First-principles data

Calculations on Au4NiPt5 (#123) with PET-OMat-S (machine-learned potential) yield an energy of formation of 0.0 eV per atom.
With PET-OMat-S (machine-learned potential), we obtain for Pt3Pd9Hf2Sc2 (#42) an energy of formation of -0.9 eV per atom.